Computed values

## W2MoN3 in P-6m2, under +2% of biaxial strain in the (0001) plane
DFT (PBE) results
density of electronic states g(E) within roughly 0.4 eV on either side of the Fermi level: 0.544 states/eV per atom

## In2PAs in I-42d, (110) surface, 8.6 Å film
PET-OMat-S (machine-learned potential) results
surface formation energy: 0.50 J m⁻²

## In2NAs in P-4m2, Si on the As site (Si_As), site fraction 1/8
DFT (PBEsol) results
cell parameter a: 3.853 angstrom
lattice parameter c: 5.665 angstrom
mean distance between the dopant and its 4 nearest neighbours: 2.546 angstrom
relative change in volume per atom: -0.212 %

## ZrCl4 in P2/c
PBE+D3(BJ) results
formation energy per atom: -1.92 eV atom⁻¹
experiment: formation enthalpy = -980.5 kJ/mol, or -2.032 eV/atom (single crystal, 298 K)

## W2MoSi6 in Fmmm, neutral Si vacancy (V_Si) (next to 3 Mo, 5 Si and 2 W), 27 atoms per supercell, pure elements as reference
DFT (LDA) results
remark: doubtful: it includes the strain energy of another functional's geometry
energy of formation: 3.23 eV

## Ge2SiC in P3m1, (11-20) surface, 3.6 Å film
DFT (PBE) results
remark: doubtful: the gap is so narrow that the bands may be crossed or inverted
calculated Eg: 0.03 eV

## KLaTi2O6 in Cm, neutral Ti vacancy (V_Ti) (site 1 of 2), 30 atoms per supercell, pure elements as reference
vdW-DF-C09 results
remark: doubtful: it includes the strain energy of another functional's geometry
energy of formation: 14.99 eV

## Li3Bi, (0001) film, about 8 Å thick, with Na for the outermost Li
HSE03 results
electron affinity (EA): 1.77 eV

## Si2GeN4 in P21/m, (0 1 0) surface, film thickness 5.9 Å
DFT (PBE) results
calculated Eg: 1.66 eV

## PtPdS4, neutral S-on-Pd antisite in a sheet, 36-atom cell
DFT (PBEsol) results
geometric thickness (center to center of the outermost atoms): 2.578 angstrom
mean outward NN displacement Δr around the defect: 0.041 angstrom
maximum host-atom displacement Δr_max: 0.063 angstrom

## TiMoRe2 in Fm-3m
DFT (PBE) results
formation energy per atom: -0.28 eV atom⁻¹

## MgBrI in P3m1, 2D sheet, 3-layer slab
DFT (LDA) results
remark: doubtful
electron affinity (EA): 3.12 eV

## In2GaSb3 in Pm, Ge on the Sb site (Ge_Sb) (site 2 of 6), site fraction 1/12
LAK results
remark: doubtful: it includes the strain energy of another functional's geometry
substitution energy: 0.96 eV

## SnGeS2 in Pmc21, sheet, 5 layers
rVV10 results
cleaving energy: 0.63 J m⁻²

## MnPSe3 in C2/m
SevenNet-0 (machine-learned potential) results
remark: doubtful: it includes the strain energy of another functional's geometry
formation energy per atom: -0.26 eV atom⁻¹

## Y2Ti2GeSi in P4mm, Al on the Ge site (Al_Ge), site fraction 1/4
DFT (LDA) results
substitution energy: 1.79 eV

## CSiO4 in C2221
DFT (PBE) results
cell volume per atom: 10.6 A^3/atom

## ordered Ga0.4Al0.6As in Cm, (11-20) surface, film thickness 6.0 Å
DFT (PBEsol) results
calculated minimum direct band gap: 0.367 eV

## hexagonal VB2, (11-20) surface, film thickness 4.5 Å
DFT (PBE) results
mean distance to the closest neighbouring atom: 1.899 angstrom
geometric slab thickness excluding atomic radii: 3.018 angstrom
closest atom–atom distance: 1.711 angstrom

## WZ AlAs, (11-20) surface, film thickness 4.0 Å
WC results
electron affinity (EA): 3.62 eV
experiment: AlAs (zincblende, F-43m): electron affinity = 3.5 eV (298 K)

## cuprostibite (Cu2Sb), (1 0 0) surface, film thickness 4.0 Å
revPBE results
work function: 4.69 eV

## CuPt-ordered GaP0.5As0.5, (11-20) surface, film thickness 4.0 Å
PBE+D3(BJ) results
electron affinity (EA): 3.64 eV

## CrF3 in R-3c
optB88-vdW results
highest spin magnetic moment among all atomic sites: 2.735 Bohr magnetons
experiment: ordered moment = 3 μB (for Cr, 4.2 K)

## RuPt in Pmn21, (1 0 0) surface, film thickness 5.4 Å
DFT (r2SCAN) results
surface formation energy: 2.59 J m⁻²